C3S2 (Cmce), +1.5% shear strain between [100] and [010]; PBE0; calculated smallest valence-to-conduction band gap at the same k-point: 3.624 eV
CsPbSb (P6_3mc, no. 186); LDA (VWN); calculated energy band gap: 0.44 eV